First-principles data

Crystal, Symmetry, Method, Remark, Result, experimental value
intermetallic NbCo4Ni, #216, r2SCAN, -, nearest neighbours (Co–Co) 2.33 Å; nearest neighbours (Co–Ni) 2.74 Å; nearest neighbours (Nb–Co) 2.74 Å, -
intermetallic KYbBi, #129, r²SCAN+rVV10, -, formation energy -0.8 eV/atom, -
CuPdBr4 (copper palladium bromide), #12, r²SCAN+U+rVV10, -, "electrons per atom (filled shells, Cu 3d) 9.5; band centre from the valence band top (filled shells, Cu 3d) -3.79 eV; electrons per atom (filled shells, Pd 4d) 8.9; band centre from the valence band top (filled shells, Pd 4d) -1.98 eV; electrons per atom (filled shells, Br 4p) 5.3; band centre from the valence band top (filled shells, Br 4p) -2.82 eV", -
MnTi2Te6 (manganese titanium telluride), #12, r²SCAN+rVV10, -, "electrons per atom (filled shells, Te 5p) 4.4; band centre from the Fermi level (filled shells, Te 5p) -2.79 eV", -
YBi2InO6 (yttrium bismuth indium oxide), #14, r2SCAN, -, elastic constant (C44) 61.6 GPa; elastic constant (C55) 71.9 GPa; elastic constant (C66) 51.6 GPa; elastic constant (C15) -2.1 GPa; elastic constant (C25) -5.7 GPa; elastic constant (C35) 8.3 GPa, -
FeMoO4 (iron molybdenum oxide), #14, r²SCAN+U, -, formation energy -1.8 eV/atom, FeMoO4 (phase not stated): formation enthalpy = -1075 kJ/mol (298 K)
La2MgCo2, Cmmm, r2SCAN, -, elastic constant (C44) 20.4 GPa; elastic constant (C55) 26.4 GPa; elastic constant (C66) 30.5 GPa, -
intermetallic Ca3Ga2Al3, #194, r2SCAN, -, interband ε2 (3 eV) 12; interband ε2 (5 eV) 6.0, -
Ra2Am(BO3)2, C2/m, r2SCAN, -, states at the Fermi level 0.060 per eV per atom, -
Li2Cu2Br5 (lithium copper bromide), #2, r²SCAN+rVV10, -, nearest neighbours (Cu–Br) 2.38 Å; nearest neighbours (Li–Br) 2.49 Å, -
intermetallic CaAg2Au, #63, r2SCAN, -, interband ε2 (3 eV) 3.8; interband ε2 (5 eV) 4.4, -
Co2ScSnO6, R3, r²SCAN+U, -, formation energy -2.1 eV/atom, -
intermetallic Ca2Sn3Bi3, #189, r²SCAN+rVV10, -, formation energy -0.4 eV/atom, -
Ge8Te7Se, R3m, r²SCAN+rVV10, -, hole mass (in the ab plane) 0.17 m_e; hole mass (along c) 0.23 m_e, -
RbFe(CO3)2, R-3, r²SCAN+U, -, magnetic moment 0.0 μB/atom, -
Br4Cl2PaTl2, #12, r²SCAN+rVV10, -, site moments (Pa) 0.91 μB, -
C10H6O6, #15, r²SCAN+rVV10, -, distance to the next valence band 0.10 eV, -
YRhSi3 (yttrium rhodium silicide), #65, r2SCAN, -, field gradient Vzz (Y) 3.40 ×10²¹ V/m²; field gradient's asymmetry (Y) 0.20; field gradient Vzz (Rh) -6.49 ×10²¹ V/m²; field gradient's asymmetry (Rh) 0.13, -
Y(SH)2Cl, P21/m, r²SCAN+rVV10, -, field gradient Vzz (Y) 2.84 ×10²¹ V/m²; field gradient's asymmetry (Y) 0.76; field gradient Vzz (Cl) -6.80 ×10²¹ V/m²; field gradient's asymmetry (Cl) 0.11; quadrupole coupling size (Cl) 13.4 MHz; highest NQR line (Cl) 6.73 MHz, -
AgRh5S8 (silver rhodium sulfide), #216, r2SCAN, -, states at the Fermi level per eV per atom of its element (Ag 4d) 0.16; states at the Fermi level per eV per atom of its element (Rh 4d) 0.44; states at the Fermi level per eV per atom of its element (S 3p) 0.37, -
SrIrCuAl5, Imm2, r2SCAN, -, absorption of a small sphere in water (400 to 700 nm) 17 μm²/μm³; absorption of a small sphere in water (700 to 1350 nm) 4.6 μm²/μm³, -
CeZn2Ga2, I4/mmm, r2SCAN, -, resistivity times mean free path along worst axis 17.5 ×10⁻¹⁶ Ω m², -
Nb4CoP (niobium cobalt phosphide), #124, r2SCAN, -, permittivity at 633 nm (ε1) 6.1; permittivity at 633 nm (ε2) 35, -
Tl4HoTm3S8 (thallium holmium thulium sulfide), #166, HSE06, 4f levels left out, calculated band gap 1.9 eV, -
intermetallic LaNiIn4, #63, r2SCAN, -, shear modulus 35.8 GPa; Young's modulus 92.2 GPa; Poisson ratio 0.29; density 7.91 g/cm³; hydrostatic bulk modulus 71.5 GPa; universal anisotropy index 0.31, -
intermetallic Fe3Pt4Ag, #123, r2SCAN, -, states at the Fermi level per eV per atom of its element (Fe 3d) 0.91; states at the Fermi level per eV per atom of its element (Pt 5d) 0.27; states at the Fermi level per eV per atom of its element (Ag 4d) 0.083, -
Cl8H2IrNa, #12, r²SCAN+rVV10, -, "sizes of spin moments (with spin-orbit coupling, Ir) 0.70 μB", -
monoclinic As2Se3, P21/c, r²SCAN+rVV10, -, elastic constant (C46) 2.1 GPa, -
SrHfO3 (strontium hafnium oxide), #99, r2SCAN, -, electron effective mass 0.59 m_e, -
2H-WSe2, P63/mmc, r²SCAN+rVV10, -, mean Bader basin volume (W) 14.2 Å³; mean Bader basin volume (Se) 23.9 Å³, -
intermetallic Ti2RhPd2, #63, r2SCAN, -, volume 15 Å³/atom, -
intermetallic V5Mo4Re, #123, r2SCAN, -, width of hyperbolic range 0.00 eV; mean interband ε2 from 800 to 2500 nm 37, -